Q: What does HSE12s give for Sn₃Pd₂Sr₃(010) (No. 12) (7.0 Å film)?
A: The calculated band gap is 0.00 eV.

Task: estimate the DFT-r2SCAN result for GaCo₃Sc₄ (No. 123).
Answer: calculated band gap 0.00 eV

Q: What does HSEsol give for Ti₃HfAs₂P₂ (No. 156)?
A: The calculated band gap is 0.00 eV.

Task: estimate the DFT-r2SCAN result for Sn₄MnTeSe₄ (No. 87).
Answer: calculated band gap 0.40 eV